DFT results

Mn2Fe2O5 (C2/m)
functional: r2SCAN
ΔE_f: -1.8 eV/atom

Fe2Ge (Pbcm)
functional: r2SCAN
ΔE_f: 0.0 eV/atom

BeBrCl (Cmc21)
functional: HSE06+D3
ΔE_f: -1.3 eV/atom

CsKFe4O7 (P63mc)
functional: r2SCAN
ΔE_f: -1.7 eV/atom

Ti2RuOs3Ge2 (Cmmm)
functional: r2SCAN
ΔE_f: -0.5 eV/atom

Eu3V2O7 (I4/mmm)
functional: r2SCAN
ΔE_f: -3.1 eV/atom

K2CoI3Br (P21)
functional: r2SCAN+U
ΔE_f: -1.2 eV/atom

Ca3Mn2NiSi3 (P4/nmm)
functional: r2SCAN
ΔE_f: -0.5 eV/atom

Fe4CuP (P-3m1)
functional: r2SCAN
ΔE_f: 0.0 eV/atom

CsSrFe4As4 (P4/mmm)
functional: r2SCAN
ΔE_f: -0.5 eV/atom

rucklidgeite (PbBi2Te4)
functional: r2SCAN+rVV10
ΔE_f: -0.3 eV/atom
experiment: formation enthalpy -150 kJ/mol

ScPt2Al (P63/mmc)
functional: r2SCAN
ΔE_f: -1.2 eV/atom

CsAgSe (I4/m)
functional: HSE06
ΔE_f: -0.8 eV/atom

ScCuB4 (Cmmm)
functional: PBE
ΔE_f: -0.4 eV/atom

Mn2(SO4)(OH)2 (C2/c)
functional: r2SCAN+U+rVV10
ΔE_f: -1.7 eV/atom

Mg2Zn5Te7 (I-4m2)
functional: r2SCAN
ΔE_f: -0.7 eV/atom

cubic potassium calcium trifluoride
functional: r2SCAN
ΔE_f: -3.7 eV/atom

AlSbO3 (R-3)
functional: r2SCAN+D4
ΔE_f: -2.4 eV/atom

B3SeS4 (Pm)
functional: HSE06+D3
ΔE_f: -0.4 eV/atom

AuIrF8 (P-421m)
functional: PBE
ΔE_f: -1.3 eV/atom

Rb3InH6 (P21/c)
functional: r2SCAN
ΔE_f: -0.2 eV/atom

InAlSnCl6 (Pna21)
functional: HSEsol
ΔE_f: -1.3 eV/atom

KLaAg2Te4 (I4mm)
functional: r2SCAN+rVV10
ΔE_f: -0.9 eV/atom

Cs2HgPtF6 (Fm-3m)
functional: r2SCAN
ΔE_f: -2.1 eV/atom

Zn3CrTe4 (I213)
functional: r2SCAN
ΔE_f: -0.4 eV/atom

AuPS4 (P-1)
functional: optB86b-vdW
ΔE_f: -0.1 eV/atom

MgOsSi (I4mm)
functional: r2SCAN
ΔE_f: -0.3 eV/atom

thallium mononitrate (TlNO3) (Pmmn)
functional: r2SCAN
ΔE_f: -0.6 eV/atom
experiment: TlNO3 (Pnma): formation enthalpy -58.2 kcal/mol, or -0.505 eV/atom (298 K)

mercuric molybdate (HgMoO4) (C2/c)
functional: r2SCAN+rVV10
ΔE_f: -1.6 eV/atom

CsAu2As (Fd-3m)
functional: r2SCAN
ΔE_f: -0.4 eV/atom

CaUN2 (I41/amd)
functional: PBE
ΔE_f: -1.2 eV/atom

EuIr2Si2 (I4/mmm)
functional: PBE
ΔE_f: -1.0 eV/atom